formula  space group  system  method  remark  result
non-crystalline In-Zn oxide of metal composition In:Zn = 1:1  -  O atom (bonded to 4 In; to 3 In without the defect; 3.82 Å from the defect) at interstitial H (charge -1; as a hydroxyl; nearest metals Zn at 2.6 Å, Zn at 2.6 Å, In at 2.7 Å, In at 2.7 Å and Zn at 3.0 Å)  r2SCAN  not checked against measurements; a learned potential made the glass; it may ionize in a larger cell; metals trap two of the electrons, and in HSE06 such forms are almost never as stable as charge +1; includes a lasting rearrangement of the glass; without the cell's charged background, about 0.2 eV higher per unit of positive charge; with the core hole its sign may differ  O 1s XPS binding energy shift (initial-state approximation) referenced to the mean of all O sites in the defect-free film 0.22 eV; initial-state oxygen 1s core-electron binding energy minus that of the same atom without the defect 0.34 eV
Be-for-Ru substitution in amorphous Ru₇₀Ta₃₀  -  site-averaged  PBEsol on r²SCAN geometries  the same calculation in r2SCAN missed its lab check; a learned potential made the glass; some hops differ from the host atom's; sites were chosen for an easy hop of the host's atom  vacancy-mechanism activation energy referenced to Ru self-diffusion, ΔEm − Eb with Eb positive for attraction -0.05 eV
amorphous indium gallium zinc oxide with an atomic ratio of In:Ga:Zn = 3:2:1  -  O atom (neighbours Ga at 1.85 Å (which has 4 O), In at 2.19 Å (6 O), In at 2.22 Å (4 O); 3.24 Å from the defect) at an O vacancy (charge 0; the missing O was bonded to 3 In and 1 Zn; nearest metals In at 1.9 Å, Zn at 1.9 Å, In at 2.1 Å, In at 3.2 Å and Zn at 3.5 Å), 1 eV line broadening, absolute energy scale set by the measured peak of ZnO  r²SCAN with half a core hole  not checked against measurements; a learned potential made the glass; it may ionize in a larger cell  O K-edge absorption cross section at the 1st of 3 peaks 0.96 Mb; O K-edge absorption cross section at the 2nd of 3 peaks 1.05 Mb; O K-edge absorption cross section at the 3rd of 3 peaks 0.48 Mb
amorphous indium gallium zinc oxide with an atomic ratio of In:Ga:Zn = 1:4:1  -  O atom (bonded to 1 In, 1 Ga and 1 Zn at 1.80 to 2.09 Å), sample 5, generated by quenching, no defect introduced  LAK on r²SCAN geometries  such values missed their lab check; a learned potential made the glass  ¹⁷O quadrupolar coupling constant C_Q 4.86 MHz
free-standing TiO₂(110) thin film (rutile, P42/mnm, 6 cation layers)  -  2×1 cell, bare, 2 Nd and 1 V_O per 38 Å² cell with Nd substituted for Ti, dopants in the outermost cation layer  r²SCAN+rVV10  this method missed its lab check  segregation energy relative to the film centre, negative if favourable -0.395 eV per Nd
hydroxylated monoclinic ZrO2(-111), with 4.5 bridging OH per nm²  -  O atom (bonded to C) of intact adsorbed CO, coverage 0.75 per nm²  PBEsol ΔSCF on r²SCAN+rVV10 geometries  not checked against measurements; less sure, as electrons probably drifted into a level that the hole pulls down  EB(O 1s) − EB(O 1s, O bonded to C in CO gas) -2.64 eV
amorphous indium gallium zinc oxide with an atomic ratio of In:Ga:Zn = 1:3:6  -  Ga atom (neighbours O at 1.88, 1.90 and 1.90 Å; H at 2.13 Å; nearest metal Zn at 2.72 Å; 1.7 Å from the defect) with the most spin in its sphere at an O vacancy with one H 2.3 Å away (charge 0; as H on metal; the missing O was bonded to 1 Ga and 2 Zn; the metals nearest to the vacant site are Ga at 1.7 Å, Zn at 1.8 Å, Zn at 2.2 Å, Zn at 2.6 Å and Ga at 3.2 Å)  LAK on r²SCAN geometries  a learned potential made the glass; this form is never the stable one in HSE06  l = 0 component of the spin population in the atom's PAW augmentation sphere 0.122 electrons; p-orbital spin population in the atom's PAW sphere 0.107 electrons; d spin density integrated over the atom's PAW sphere 0.002 electrons
an N dangling bond (backed by three Si) near the interface of Si3N4 on Si(111)  -  5.2 Å into the amorphous Si3N4 from interface 1, total charge 0, reaction: N-H + H′2 → N-H′ + HH′  r²SCAN + harmonic transition-state theory  one path at one site in one model; only H's modes are counted; no tunnelling; not checked against measurements  hydrogen-to-deuterium isotope effect on the forward reaction rate at 125 °C 4.3; hydrogen-to-deuterium isotope effect on the forward reaction rate at 400 °C 3.0; factor by which the reverse reaction is faster with hydrogen than with deuterium at 125 °C 4.3; factor by which the reverse reaction is faster with hydrogen than with deuterium at 400 °C 3.0
CF₄ adsorbed on the clean β-Si₃N₄(0001) surface  -  coverage 0.67 per nm², reacted: split into CF2 (on N) and 2 × F (on Si), 2 C-F bonds opened  rev-vdW-DF2//r²SCAN+rVV10  not checked against measurements; the surface is metastable, as it has a lower form; other products may be lower  reaction energy for chemisorption from the gas, with reaction at the surface (negative = exothermic) -5.32 eV
amorphous indium gallium zinc oxide with an atomic ratio of In:Ga:Zn = 4:1:1  -  O atom (bonded to 2 In and 1 Ga; 3.84 Å from the defect) at an O vacancy with one H 3.6 Å away (charge -1; as H on metal; the missing O was bonded to 2 In, 1 Ga and 1 Zn; the metals nearest to the vacant site are Zn at 1.8 Å, In at 1.8 Å, Zn at 2.5 Å, In at 2.7 Å and In at 3.5 Å)  HSE06 on r²SCAN geometries  such values missed their lab check; a learned potential made the glass; it may ionize in a larger cell; metals trap two of the electrons, and in HSE06 such forms are almost never as stable as charge +1  ¹⁷O quadrupolar coupling constant C_Q 5.09 MHz
gas-phase dissociative ionization e⁻ + Y(OEt)3 → Y(OEt)2⁺ + OEt + 2 e⁻  -  -  r²SCAN-D4//ωB97X-D3(BJ)  not checked against measurements; a structure keeps a stray imaginary mode  thermodynamic threshold (T = 0 K) 9.80 eV
monoclinic InGaZnO₄  P2/m, No. 10  complex of N replacing O and N replacing O, Ga and Zn ordered in rows, charge +1, spin 1/2, on the O site with 2 Ga and 2 Zn at a mean 1.99 Å and the O site with 2 Ga and 2 Zn at a mean 1.99 Å, about C2h symmetry, nucleus: In with 6 O at 2.17 to 2.22 Å, 5.34 Å from the atom with the most spin, mean of 4 alike  HSE06  the isotropic part lacks core polarization  smallest-magnitude principal component of the indium-115 hyperfine interaction 1.10 MHz; A(¹¹⁵In) principal value (second largest in magnitude) 1.16 MHz; largest-magnitude principal value of the ¹¹⁵In hyperfine tensor 1.71 MHz
B–O bond cleavage in B(OH)F-OSi(OH)₃ (a borosilicate glass cluster model) by H₂F₃⁻ in aqueous solution  -  3 added explicit waters, c(etchant) = 1 mol/L, along the associative path  r²SCAN-D4/SMD//B3LYP-D4  this method missed its lab check; no saddle was found, so a constrained structure stands in for it  ΔG(separated reactants → TS2) for B–O bond cleavage with 2 transfers of H at 25 °C 6.2 kJ/mol
HfB2  P6/mmm  F trapped at a vacancy of B  r²SCAN+rVV10 on rescaled r²SCAN geometries  not checked against measurements  log₁₀(N_vac/N_host) for a trapped F fraction of 0.5 at T = 100 °C -44.5; log₁₀(N_vac/N_host) for a trapped F fraction of 0.5 at T = 400 °C -24.9; log₁₀(N_vac/N_host) for a trapped F fraction of 0.5 at T = 800 °C -15.8
MoOCl₄(a) → MoCl₄(a) + O(a) on Si-terminated t-MoSi₂(112) predosed to a coverage of 19.4 Mo atoms/nm²  -  slab area 1.24 × 10⁻¹⁴ cm² per cell  rev-vdW-DF2  the barrier may be far too high, as the path may not begin at the reactant's lowest pose  TS Mo···O distance (bond cleavage) 2.58 Å; abs(ν_imag) at the TS, rigid slab 45 cm^-1; net Bader charge of the adsorbate at the transition state -2.04 e; E_ZPE(TS) − E_ZPE(IS) -0.02 eV
a 3-atom Zn cluster on bare wurtzite ZnO(10-10)  -  lowest form found, unreacted with the surface  r²SCAN+rVV10  this method missed its lab check; the flat form isn't level  binding energy per atom relative to isolated adatoms (positive = bound) -0.05 eV; binding energy of one atom to the rest of the adsorbed cluster, relative to an isolated adatom (positive if bound) -0.02 eV; energy per atom relative to the bulk metal 0.65 eV; Eb/n relative to isolated gas-phase atoms (positive = bound) 1.04 eV
H-terminated Si(001)-(2×1) except at the reaction site  -  reaction GeH3SiH3(g) → GeH3* + SiH3* (dissociative adsorption) at neighbouring atoms of two dimers in one row (bare Si and bare Si), slab model with a 2.36 nm² lateral cell  transition-state theory on r²SCAN+rVV10  this method missed its lab check on barriers  log₁₀ of the rate of crossing the barrier from the gas, per free site, in s⁻¹, at p = 1 Torr and T = 400 °C 2.1; log₁₀ of the rate of crossing the barrier from the gas, per free site, in s⁻¹, at p = 1 Torr and T = 600 °C 1.9; log₁₀ of the rate of crossing the barrier from the gas, per free site, in s⁻¹, at p = 1 Torr and T = 800 °C 1.9; log₁₀ of the rate of crossing the barrier from the gas, per free site, in s⁻¹, at p = 1 Torr and T = 1000 °C 1.8; log10 of the rate constant in s⁻¹ from the adsorbed state at 400 °C 10.6; log10 of the rate constant in s⁻¹ from the adsorbed state at 600 °C 10.9
transition state of the gas-phase abstraction Ir(acac)(CO)2 + O → Ir(CH3C(O)CHC(CH2)O)(CO)2 + OH  -  triplet path, step 2 of 2; acac: acetylacetonate  ωB97X-D3(BJ)  -  imaginary frequency ν‡ (absolute value) 1638 cm^-1; net Hirshfeld charge on the first reactant moiety 0.12 e; fragment spin population of reactant 1 0.52
β-Ga2O3  C2/m  Ca on Ga's site next to interstitial Ga, charge +1, spin 1/2, on the Ga site with 6 O at a mean 2.00 Å, about C1 symmetry, nucleus: O with 3 Ga at 1.84 to 1.94 Å, 2.91 Å from the atom with the most spin  r²SCAN on HSE06 geometries  this charge is never the stable one  eQV_zz/h at the ¹⁷O nucleus 5.88 MHz; Voronoi spin population of the atom 0.087 electrons
non-crystalline Ga-Zn oxide of metal composition Ga:Zn = 1:2  -  Zn atom (bonded to 4 O; 3.28 Å from the defect) at an O vacancy holding one H (charge +1; as H on metal; the missing O was bonded to 1 Ga and 2 Zn; nearest metals Ga at 1.7 Å, Zn at 1.9 Å, Zn at 3.3 Å, Zn at 3.3 Å and Ga at 3.3 Å)  r2SCAN  not checked against measurements; a learned potential made the glass; without the cell's charged background, about 0.2 eV higher per unit of positive charge; with the core hole its sign may differ  Zn 1s XPS binding energy shift (initial-state approximation) referenced to the mean of all Zn sites in the defect-free film 0.23 eV; initial-state zinc 1s core-electron binding energy minus that of the same atom without the defect 0.52 eV
amorphous In-Ga-Zn oxide (In:Ga:Zn = 1:1:2)  -  Zn atom (bonded to 4 O; 3.90 Å from the defect) at an O vacancy with one H 3.1 Å away (charge -1; as H on metal; the missing O was bonded to 1 In, 1 Ga and 2 Zn; the metals nearest to the vacant site are In at 1.7 Å, In at 2.1 Å, Zn at 2.2 Å, Ga at 2.7 Å and Zn at 3.2 Å)  r2SCAN  such values missed their lab check; a learned potential made the glass; metals trap two of the electrons, and in HSE06 such forms are almost never as stable as charge +1; includes a lasting rearrangement of the glass  C_Q(⁶⁷Zn) 14.8 MHz; electric field gradient asymmetry parameter 0.82
aqueous half-reaction [Ce(C5H7O2)(H2O)6]³⁺ + H2O + e⁻ ⇌ [Ce(C5H7O2)(H2O)7]²⁺  -  ligand, in any protonation state: acetylacetonate  LC-ωPBE-D3(BJ)/SMD//B3LYP-D4 with no outer waters and a literature proton hydration energy  the same calculation in ωB97M-V/SMD missed its lab check; the method's mean absolute error on like measurements is 0.44 V  standard electrode potential relative to the standard hydrogen electrode (SHE) 2.36 V
CH₃CCHCCH₃(ads) → CH₃CCHCCH₂(ads) + H(ads) on Al/Cu-terminated θ-CuAl₂(101)  -  -  rev-vdW-DF2  this method missed its lab check; the surface itself rearranges  ETS − EIS, with the adsorbed reactant as initial state 0.98 eV
amorphous HfO₂ film with W(110) top and bottom electrodes and 6.2 × 10¹⁴ cm⁻² of extra oxygen  -  W atom (bonded to 3 O at 2.07 to 2.29 Å and 6 W at 2.71 to 3.31 Å; bonded to the added O; in the electrode's outer plane) at interstitial O (1.3 Å outside the electrode's outer plane) in a stack  r²SCAN ΔSCF  atoms' shifts narrowly missed their lab check; one small model of the interface; the stack has a lower, rebuilt form; includes a wider rearrangement of the stack  W 4f binding energy shift with respect to the same atom without the defect 0.48 eV
Li and In co-doped wurtzite ZnO (25% and 25% of cation sites, respectively)  -  σ = 0, Zn₂₄Li₁₂In₁₂O₄₈ SQS (one configuration), lowest path found for P reversal of 48 f.u., no constraint on the path  LDA  not checked against measurements  ferroelectric switching barrier 26.4 meV per formula unit
cubic ordered ZnSe₀.₂₅S₀.₇₅  P-43m, No. 215  Re replacing Zn, ordered alloy, μ(Re) = 0 eV, μ(Zn) = 0 eV, with μ = 0 for each pure element  r²SCAN with HSE06 band edges  the defect may not keep this charge in a larger cell; an unsure finite-size correction; not checked against measurements  formation energy at the VBM for charge state +4 2.61 eV
non-crystalline Ga-Zn oxide of metal composition Ga:Zn = 5:1  -  O atom (bonded to 2 Ga; 3.14 Å from the defect) at an O vacancy holding one H (charge -1; as H on metal; the missing O was bonded to 3 Ga; nearest metals Ga at 1.6 Å, Ga at 1.7 Å, Ga at 2.1 Å, Ga at 3.2 Å and Ga at 3.6 Å)  HSE06 on r²SCAN geometries  such values missed their lab check; a learned potential made the glass; metals trap two of the electrons  ¹⁷O quadrupolar coupling constant C_Q 5.65 MHz
elementary step Mo(PF₃)₆* → Mo(PF₃)₅* + PF₃* over Mo(110) in the presence of 6.8 preadsorbed NH species per nm²  -  slab area 1.75 × 10⁻¹⁴ cm² per cell  harmonic transition-state theory on RPBE//rev-vdW-DF2  only an estimate, as no saddle converged; may be too fast, as any rise to the separated fragments isn't counted  decadic logarithm of the reactive sticking coefficient at 300 °C in the absence of blocking by the layer -23.5
corundum (Al₂O₃)  -  complex of Zr replacing Al and Si replacing Al, charge -1, spin 1/2, about C1 symmetry, nucleus: O with 4 Al at 1.88 to 1.97 Å, 3.42 Å from the atom with the most spin  r²SCAN on HSE06 geometries  this charge is never the stable one; in a test radical the isotropic part was over 25% off the all-electron value  a_iso(¹⁷O) -24.2 MHz; A_dip(¹⁷O) (A∥ = A_iso + 2A_dip) -1.80 MHz
CoF₂(110) surface  -  reaction Co(CH3)2* → Co vacancy + Co(CH3)2(g) at a top Co atom (originally bonded to 5 F), periodic surface cell, 1.25 nm² in area  RPBE//r²SCAN+rVV10  not checked against measurements; its electronic state is in doubt  energy change on desorption of the etch product 0.72 eV
gas-phase abstraction Rh(MeCp)(chd) + NH2 → Rh(cyclo[CH2CHCHCHCHCH])(MeCp) + NH3  -  chd: 1,3-cyclohexadiene  r²SCAN-D4//ωB97X-D3(BJ)  the same calculation in ωB97M-V missed its lab check on transition metals' reaction enthalpies  ΔrH(298 K) -95.7 kJ/mol
OH-terminated α-cristobalite SiO₂(101) with 4.9 single Si-OH groups per nm²  -  band of the bend of OH bonded to Si (mixed with the motion of the slab's own bonds; Si-O stretch of OH bonded to Si; 2 modes per cell) at the reacting site before the step O-HfCl3* + H2O → O-HfCl2(OH)* + HCl (earlier: HfCl4 binds at O-H and loses Cl as HCl), computational cell 1.6 nm² in area  r²SCAN+rVV10  such values missed their lab check in r2SCAN+rVV10; less sure, as it couples to atoms that were held  harmonic wave number of the lowest-energy mode in the band 858 cm^-1; ν̃_harm of the band's highest-wavenumber component 875 cm^-1; harmonic frequency (E ⊥ surface) 874 cm^-1; harmonic wavenumber for an electric field parallel to the surface 861 cm^-1